Simulation summary

| formula | system | method | remark | NQCC C_Q for ¹⁷O [MHz] | EFG asymmetry parameter η |
|---|---|---|---|---|---|
| am-InGaZnO₄ | O atom (bonded to 1 In, 2 Ga and 1 Zn; 2.47 Å from the defect) at an O vacancy holding one H (charge -1; as H on metal; the missing O was bonded to 1 In, 1 Ga and 1 Zn; nearest metals In at 1.5 Å, Ga at 1.6 Å, Ga at 2.6 Å, Ga at 3.5 Å and Ga at 3.6 Å) | r2SCAN meta-GGA | such values missed their lab check; a learned potential made the glass; the structure isn't a minimum in HSE06; metals trap two of the electrons, and in HSE06 such forms are almost never as stable as charge +1 | 1.81 | 0.85 |